Simulation summary

| Compound | Symmetry | Theory | Result |
|---|---|---|---|
| KCuThS3 | Cmcm | r²SCAN | elastic constant (C44) 3.3 GPa; elastic constant (C55) 30.4 GPa; elastic constant (C66) 18.2 GPa |
| Ni$_{4}$ScBaP$_{4}$ | P4/mmm | r²SCAN | elastic constant (C11) 202 GPa; elastic constant (C12) 38.6 GPa; elastic constant (C13) 86.2 GPa; elastic constant (C33) 152 GPa; elastic constant (C44) 61.9 GPa; elastic constant (C66) 38.7 GPa |
| Rh$_{4}$SrP$_{3}$ | P4/mmm | r²SCAN | elastic constant (C11) 268 GPa; elastic constant (C12) 139 GPa; elastic constant (C13) 68.8 GPa; elastic constant (C33) 132 GPa; elastic constant (C44) 42.2 GPa; elastic constant (C66) 142 GPa |
| PdTmAs | Pnma | r²SCAN | elastic constant (C11) 171 GPa; elastic constant (C12) 85.5 GPa; elastic constant (C13) 70.3 GPa; elastic constant (C22) 201 GPa; elastic constant (C23) 102 GPa; elastic constant (C33) 213 GPa |
| YTaN2 | Pnma | r²SCAN | elastic constant (C11) 502 GPa; elastic constant (C12) 114 GPa; elastic constant (C13) 140 GPa; elastic constant (C22) 386 GPa; elastic constant (C23) 126 GPa; elastic constant (C33) 445 GPa |
| Ni$_{2}$SiO$_{4}$ olivine | - | r²SCAN+U | elastic constant (C11) 233 GPa; elastic constant (C12) 105 GPa; elastic constant (C13) 109 GPa; elastic constant (C22) 253 GPa; elastic constant (C23) 112 GPa; elastic constant (C33) 338 GPa |
| Ca3Ag7Zn4 | C2/m | r²SCAN | elastic constant (C44) 27.8 GPa; elastic constant (C55) 18.1 GPa; elastic constant (C66) 25.3 GPa; elastic constant (C15) -4.3 GPa; elastic constant (C25) -0.5 GPa; elastic constant (C35) 5.0 GPa |
| Zn$_{2}$MgO$_{3}$ | P-3m1 | r²SCAN | elastic constant (C11) 319 GPa; elastic constant (C12) 122 GPa; elastic constant (C13) 109 GPa; elastic constant (C33) 334 GPa; elastic constant (C44) 72.4 GPa; elastic constant (C14) -25.0 GPa |
| La$_{6}$Ge$_{2}$AsSe$_{3}$ | C2/m | r²SCAN+rVV10 | elastic constant (C44) 67.3 GPa; elastic constant (C55) 33.2 GPa; elastic constant (C66) 29.9 GPa; elastic constant (C15) 18.5 GPa; elastic constant (C25) -8.6 GPa; elastic constant (C35) -6.0 GPa |
| ZnMg$_{5}$O$_{6}$ | C2/m | r²SCAN | elastic constant (C11) 347 GPa; elastic constant (C12) 90.7 GPa; elastic constant (C13) 74.0 GPa; elastic constant (C22) 349 GPa; elastic constant (C23) 73.8 GPa; elastic constant (C33) 364 GPa |
| OsCeSi$_{3}$ | I4mm | r²SCAN | elastic constant (C11) 218 GPa; elastic constant (C12) 53.3 GPa; elastic constant (C13) 81.9 GPa; elastic constant (C33) 242 GPa; elastic constant (C44) 68.7 GPa; elastic constant (C66) 67.3 GPa |
| YLiKF$_{5}$ | P2$_{1}$/c | r²SCAN | elastic constant (C11) 90.9 GPa; elastic constant (C12) 37.1 GPa; elastic constant (C13) 48.5 GPa; elastic constant (C22) 82.8 GPa; elastic constant (C23) 32.6 GPa; elastic constant (C33) 104 GPa |
| PbNiSe$_{2}$O$_{6}$ | Cmc2$_{1}$ | r²SCAN+U | elastic constant (C44) 14.0 GPa; elastic constant (C55) 20.6 GPa; elastic constant (C66) 42.1 GPa |
| Sc4O4S3 | Amm2 | r²SCAN | elastic constant (C44) 31.2 GPa; elastic constant (C55) 18.4 GPa; elastic constant (C66) 81.1 GPa |
| Pt$_{8}$La$_{3}$Sr | R3m | r²SCAN | elastic constant (C11) 234 GPa; elastic constant (C12) 111 GPa; elastic constant (C13) 105 GPa; elastic constant (C33) 241 GPa; elastic constant (C44) 53.9 GPa; elastic constant (C14) -10.2 GPa |
| shannonite (Pb$_{2}$O$_{4}$C) | - | r²SCAN | elastic constant (C11) 72.9 GPa; elastic constant (C12) 7.9 GPa; elastic constant (C13) 29.7 GPa; elastic constant (C22) 18.5 GPa; elastic constant (C23) 8.8 GPa; elastic constant (C33) 69.5 GPa |